Task: estimate the r2SCAN meta-GGA result for the (110) surface of LiI in Fm-3m (8.4 Å film).
Answer: electron affinity 1.73 eV
Measurements on LiI (Fm-3m) find an electron affinity of 1.4 eV.

Task: estimate the r2SCAN meta-GGA result for the orthorhombic MnBiS2Cl (010) surface in Pnma (7.7 Å film) (remark: not the ground state).
Answer: electron affinity 3.82 eV